rhombohedral La$_{2}$GaAlO$_{6}$ (R$\bar{3}$) by SevenNet-0+D3(BJ) (machine-learned potential) → volume 11.4 Å³ per atom
TiMoN2 (P-6) by PBEsol → density of states within about 0.4 eV of the Fermi level 0.186 states/eV per atom